Calculated properties

MnVTe₄ (P6̄m2) was studied in rev-vdW-DF2, where its formation enthalpy equals -0.20 eV/atom.
ZrNbO₄ (C2/m) was studied in MACE-MPA-0 (machine-learned potential), where its formation enthalpy equals -3.01 eV/atom.
Within Stillinger-Weber (force field), zinc monosulfide (P6₃mc) (-1% biaxial strain in the (0001) plane) is found to have an energy relative to the unstrained structure of 1.414 meV per atom and a mean in-plane stress σ∥ (positive = tensile) of -1.223 GPa.
1T-hafnium(IV) sulfide (P3̄m1) was studied in PBE+D3(BJ), where its volume equals 21.5 Å3/atom.
sodium tetrathioarsenate (I4̄3m) was studied in GGA-PBEsol (remark: doubtful), where its Poisson's ratio (Voigt–Reuss–Hill average) equals 0.367.
Within GGA-PBEsol, Cd₃Zn₃S₅Se (Cm) (-0.5% biaxial strain in the (001) plane) is found to have a lattice parameter a of 19.59 angstrom, a lattice parameter b of 3.949 angstrom, a cell length c of 6.942 angstrom, a volumetric mass density of 4.812 g/cm3, an average distance from each atom to its closest neighbor of 2.376 angstrom and a minimum first-shell distance around Se of 2.440 angstrom.
Zr2S2SeTe (P3m1) was studied in DFT-LDA, where its density of states within about 0.2 eV of the Fermi energy equals 0.240 states/eV per atom.
Within GGA-PBEsol, RuCuTi2 (P4/mmm) is found to have an elastic tensor component C13 of 144.4 GPa, an elastic tensor component C33 of 215.1 GPa, an elastic tensor component C44 of 70.58 GPa, a Drude ħω_p (rms average over x, y and z) of 4.311 eV, an intraband plasma energy for polarisation parallel to the basal plane of 4.191 eV and a c-axis Drude plasma frequency of 4.540 eV.